Simulation summary

formula & space group & case & method & remark & result \\
\hline
Cr2B & I4/mcm & (100) surface, 5.1 Å film & DFT-PBEsol & - & near-Fermi-level density of states (DOS, window half-width ≈ 0.2 eV) 0.810 states/eV per atom; spin polarization near E$_{F}$ 27.45 %; maximum spin magnetic moment on a single atom 1.459 μB \\
monoclinic Ga$_{3}$In$_{5}$As$_{3}$Sb$_{5}$ & Cm, monoclinic & neutral As-site vacancy (site 3 of 3), pure-element reservoirs, 32-atom supercell & hybrid DFT (HSE06) & doubtful: it includes the strain energy of another functional's geometry & formation energy 2.94 eV \\
monoclinic CdPSe$_{2}$S & C2/m, monoclinic & two-dimensional (2D) nanosheet, number of layers: 2 & rVV10 & - & E$_{vac}$ − E$_{VBM}$ 5.83 eV \\
Ca2AgIn8 & P4/mmm & neutral In vacancy (site 2 of 3), 33-atom cell, from the pure elements & DFT (r2SCAN) & - & formation energy 0.87 eV \\
YMoN3 & P21/m & - & DFT (r2SCAN) & - & CBM effective mass 0.87 m_e \\
RhMg$_{2}$ & - & (110)-oriented film, with a thickness of about 11 Å & rMS-RPBEl & - & near-Fermi-level density of states (DOS, window half-width ≈ 0.2 eV) 0.448 states/eV per atom \\
rhombohedral BiTlLiCs & R3m, rhombohedral & Sb-for-Bi substitution, 1 of 8 replaced & DFT-PBEsol & - & energy of substitution -0.16 eV \\
A15 AuNb$_{3}$ & - & Y-for-Nb substitution, 1 of 24 replaced & DFT-PBEsol & - & energy of substitution 0.36 eV \\
orthorhombic SnNi$_{2}$Sc$_{5}$ & Fmmm, orthorhombic & - & DFT (r2SCAN) & - & near-Fermi-level density of states (DOS, window half-width ≈ 0.4 eV) 1.082 states/eV per atom \\
TaW & P4/nmm & Pb substituting for Ta, 1 in 16 & TM & - & near-Fermi-level density of states (DOS, window half-width ≈ 0.4 eV) 0.709 states/eV per atom \\
K3Ag2F7 & Ccce & neutral Ag vacancy, 24-atom cell & DFT-PBEsol & - & average displacement of first-nearest-neighbor atoms away from the defect site 0.182 Å; largest atomic shift in the host crystal 0.300 Å \\
hexagonal In$_{2}$AgNi$_{3}$ & P$\bar{6}$m2, hexagonal & neutral Ag-on-Ni antisite, supercell size: 36 atoms & hybrid DFT (HSE06) & - & near-Fermi-level density of states (DOS, window half-width ≈ 0.4 eV) 0.397 states/eV per atom \\